According to GLLB-SC, AlNO4 [P3121, no. 152] (applied [0001]–[1-100] shear of +4.5%) (remark: doubtful) has a direction-averaged hole mass m_h (harmonic mean) of 5.936 m₀.
According to PBE+D3(BJ), MgSnO2 [P4mm, no. 99] (lattice parameters set to CdSnO2 values) has a mean nearest-neighbour (NN) spacing of 2.086 Å and a mean distance between the magnesium site and the 4 closest atoms of 2.030 Å.
According to rev-vdW-DF2, fluorite cadmium(II) fluoride [Fm-3m, no. 225] has a direction-averaged hole mass m_h (harmonic mean) of 2.741 m₀.
At the LAK level, a 2D slab of Cd2SSe shows an electron effective mass m* of 0.38 m₀.
At the HSEsol level, KBiTi2O6 [Fm-3m, no. 225] (lattice parameters set to KBiHf2O6 values) shows a calculated minimum direct band gap of 2.502 eV. In experiments on unstrained K0.5Bi0.5TiO3 (alloy, P4mm), the optical gap is 3.01 eV (ceramic, direct, (αhν)^2 plot, UV-visible Tauc plot).
At the GGA-PBEsol level, rock-salt cadmium(II) sulfide shows a polycrystalline longitudinal sound velocity of 4.717 km s⁻¹, an isotropic aggregate V_S of 2.498 km s⁻¹ and a Debye temperature (elastic) of 308.4 K. Measurements on CdS (P63mc) find a longitudinal speed of sound of 4.25 km/s (single crystal, low temperature, resonant Brillouin scattering), a transverse speed of sound of 1.8 km/s (300 K) and a Debye temperature of 215 K (from elastic constants, low-temperature limit, T = 0).
According to HSE, HfZrCrN3 [P3m1] (+0.75% uniaxial strain along [1-100]) has a largest atomic spin magnetic moment of 2.469 Bohr magnetons.
According to GGA-PBEsol, Li3Cl2F [I4/mmm] (remark: doubtful) has a direction-averaged hole mass m_h (harmonic mean) of 1.054 m₀.
According to WC, TaW [Pm-3m, no. 221] has a D(E) averaged from about 0.2 eV below to about 0.2 eV above E_F of 0.719 states/eV per atom and an average Fermi velocity of 6.872 10⁵ m/s.
According to Stillinger-Weber (force field), Cd3HgSe4 [R3m, no. 160] has an atomic volume of 27.8 Å^3/atom.
At the GGA-PBE level, In2AlP2As [P3m1, no. 156] shows an isotropic aggregate V_S of 2.755 km s⁻¹ and a Debye temperature (elastic) of 310.7 K.
According to GGA-PBE, Hg2SSe [P63mc, no. 186] (remark: without LO-TO splitting) has a highest-frequency Γ mode without LO–TO splitting of 241 1/cm.
According to GW (G0W0 from PBEsol), La2O3 [P6/mmm] has a calculated minimum direct band gap of 3.257 eV. As measured, La2O3 (C-form, Ia-3) has an optical gap of 5.6 eV (film, onset of strong absorption, UV absorption edge).
According to LDA, Nb3W3Co6Ni [Cm, no. 8] (remark: doubtful: it includes the strain energy of another functional's geometry) has an enthalpy of formation of -0.17 eV per atom.
According to PET-MAD-S 1.6+D3(BJ) (machine-learned potential), 4H-germanium carbide (P63mc (form 2) before relaxation) has an atomic volume of 11.8 Å^3/atom.
At the GGA-PBEsol level, PbSn4Te5 [I4/mmm, no. 139] shows an enthalpy of formation of -0.31 eV per atom.
At the r²SCAN level, PdPb2 [I4/mcm, no. 140] shows a D(E) averaged from about 0.2 eV below to about 0.2 eV above E_F of 0.484 states/eV per atom.
According to GGA-PBEsol, CsCl-type thallous bromide [Pm-3m, no. 221] has a theoretical density of 7.914 g/cm³, a mean nearest-neighbour (NN) spacing of 3.384 Å, an a of 3.907 Å and a mean distance between the bromine site and the 8 closest atoms of 3.384 Å. Experimentally, it has a density of 7.56 g/cm³ (300 K) and a = 3.97 Å (cubic).
According to SevenNet-l3i5 (machine-learned potential), lanthanum zinc titanate [Fm-3m, no. 225] has a VRH shear modulus G of 53.66 GPa, a VRH-averaged elastic modulus E of 145.6 GPa, an elastic tensor component C11 of 247.8 GPa, an elastic tensor component C12 of 130.5 GPa, an elastic tensor component C44 of 50.58 GPa and a Poisson's ratio (Voigt–Reuss–Hill average) of 0.357.
At the rev-vdW-DF2 level, Ge2BiSbTe5 [R3m, no. 160] (-1.6% equibiaxial strain in (0001)) shows an energy relative to the unstrained structure of 4.235 meV atom⁻¹ and an average in-plane stress (tensile positive) of -1.296 GPa.
According to GLLB-SC, Cd3MgSe3Te [P3m1] (+1% uniaxial strain along [11-20]) has a calculated minimum direct band gap of 1.555 eV.
At the LAK level, WTiSi2 [Pmc21] shows a D(E) averaged from about 0.2 eV below to about 0.2 eV above E_F of 0.644 states/eV per atom.
At the r²SCAN level, rock-salt InN [Fm-3m] shows a VRH shear modulus G of 109.3 GPa, a VRH-averaged elastic modulus E of 274.2 GPa, an elastic tensor component C11 of 293.4 GPa, an elastic tensor component C12 of 132.3 GPa and an elastic tensor component C44 of 134.2 GPa.
According to revPBE, LiMg2Pt [Fm-3m, no. 225] has a D(E) averaged from about 0.2 eV below to about 0.2 eV above E_F of 0.379 states/eV per atom and an average Fermi velocity of 7.998 10⁵ m/s.